{"compound": "amorphous gallium-zinc oxide (1:1 Ga:Zn)", "system": "O atom (of a hydroxyl; neighbours Zn at 1.96 Å (which has 4 O), Zn at 2.01 Å (4 O), Zn at 2.09 Å (4 O); H at 0.974 Å; 0.97 Å from the defect) at an O vacancy holding two H (charge +2; as one H on metal and a hydroxyl; the missing O was bonded to 2 Ga and 1 Zn; nearest metals Ga at 1.8 Å, Zn at 2.2 Å, Ga at 2.9 Å, Zn at 3.1 Å and Ga at 3.2 Å)", "method": "LAK on r²SCAN geometries", "remark": "such values missed their lab check; a learned potential made the glass; the sign means little, as η is near 1", "quadrupole coupling C_Q of ¹⁷O [MHz]": -5.84, "field-gradient asymmetry η": 0.89}
{"compound": "bare monoclinic HfO2(001)", "system": "ordered monolayer of the alcohol C10H5F17O (R-OH → RO* + H*, R = 1H,1H,2H,2H-perfluorodecyl, H* on a surface anion)", "method": "rev-vdW-DF2", "remark": "not checked against measurements; the surface may rebuild to a lower form; a small difference, which magnifies errors; at one density or more, the reference surface relaxed to a lower form", "reaction energy per added molecule (on going from 1.90 to 2.53 per nm², negative if favourable) [eV]": -2.6}